compound; space group; system; method; remark; average electron effective mass [mₑ]; experimental value
Ge8SSe7; No. 8; +2.4% biaxial strain in the (001) plane, other dimensions held; optB88-vdW; -; 0.27; -
Tl2FBr; No. 123; -; PBEsol; -; 0.40; -
W2Se3Te; P3m1; -0.5% biaxial strain in the (0001) plane; optB88-vdW; doubtful; 0.50; -
Ga3Al3As5Sb; No. 8; -; PBE+D3(BJ); -; 0.07; -
ScGa2AlN4; No. 156; -; WC; -; 0.24; -
tetragonal LiH2N; -; -; LDA; -; 0.54; -
cubic K3Bi; -; -; PBE; -; 0.05; -
Ga4SeS3; P-6m2; -; GLLB-SC; doubtful; 0.22; -
SiGe5N8; No. 6; +1.5% biaxial strain in the (001) plane; r2SCAN; -; 0.28; -
K2TaNbO6; No. 123; +2.4% shear strain between [100] and [001]; r²SCAN+rVV10; doubtful; 0.42; -
Ba2ScNbO6; No. 123; +1% uniaxial strain along [110]; r2SCAN; doubtful; 0.48; -
CdZn2S3; No. 156; -1.6% biaxial strain in the (0001) plane; mBJ; -; 0.28; -
Ba2ZrTiO6; P4/mmm; +3% uniaxial strain along [001]; r²SCAN+rVV10; doubtful; 0.73; -
SrO; No. 129; -; PBE; -; 0.39; SrO (Fm-3m): electron mass = 0.77 m_e (polaron, Hall mobility)
GaAlN2; No. 31; -; PBEsol; -; 0.25; -
YAlO3; No. 155; -3% uniaxial strain along [0001]; PBEsol; -; 0.48; -